Calculated properties

## orthorhombic praseodymium nickel phosphide (PrNi5P2) [#71]
DFT (r2SCAN) results
modulus of rigidity (G): 64 GPa
E: 170 GPa

## AlSi4C4N [Pmc21]
r²SCAN+rVV10 results
formation energy: -0.58 eV atom⁻¹

## monoclinic mercury indium telluride (HgIn2Te2) [#11]
r²SCAN+rVV10 results
net spin moment: 0.00 μB per atom

## cubic lanthanum ruthenium carbide (LaRu3C) [#221]
r²SCAN+rVV10 results
net spin moment: 0.00 μB per atom

## orthorhombic CdGaAsS [#31], wavelength: 530, thickness: 600, diameter: 10, bias: 0.5, gap: HSE06, bands: semilocal
AMSET (on r²SCAN's bands) results
electron mobility in the photodiode: 1188.8 cm² V⁻¹ s⁻¹
photodiode hole mobility μh: 189.3 cm² V⁻¹ s⁻¹

## AgBiOS [P4/nmm]
Meep, on r²SCAN+rVV10 with the gap of HSE06 results
wire-grid polarisation extinction ratio for 248 nm light: 44.8 dB
wire-grid polarizer transmittance at 248 nm: 35 %

## cubic intermetallic ScTc [#221]
DFT (r2SCAN) results
remark: the magnetic order is undecided
net spin moment: 0.00 μB per atom

## trigonal KHf2SbSe6 [#162]
DFT (r2SCAN) results
cell volume per atom: 31.7 A^3/atom

## cubic Ag6Ge4Si6P12S [#217], temperature: 300
DFT (r2SCAN) results
maximum directional lattice thermal conductivity at 300 K from the Boltzmann transport equation with r2SCAN: 0.51 W/(m K)
4-phonon to total scattering rate ratio for heat-carrying modes (phonon BTE, r2SCAN, 300 K): 18.3 %
Λ50 at 300 K (phonon BTE, r2SCAN): 1.8 nm
lattice thermal conductivity along the a axis at 300 K from the Boltzmann transport equation with r2SCAN: 0.51 W/(m K)
component of the lattice thermal conductivity tensor along b at 300 K (DFT-r2SCAN, BTE): 0.51 W/(m K)
lattice thermal conductivity along the c axis at 300 K (BTE, r2SCAN): 0.51 W/(m K)

## orthorhombic Nd3ON2 [#71]
DFT (r2SCAN) results
modulus of rigidity (G): 97 GPa
E: 238 GPa

## trigonal chromium nickel antimonide (CrNiSb2) [#164], (10-12)-oriented surface
DFT (r2SCAN) results
surface energy per unit area: 0.93 J/m2

## hexagonal hafnium thallium carbide (Hf2TlC) [#194]
DFT (r2SCAN) results
density: 13.41 g/cm³
decomposition energy (negative if stable): -41 meV atom⁻¹
cohesive energy (E_coh): 6.33 eV atom⁻¹
electronic density of states at the Fermi level N(EF): 0.23 per eV per atom
expt.: density = 13.65 g/cm³ (M2AX (211 MAX phase), theoretical density from lattice parameters)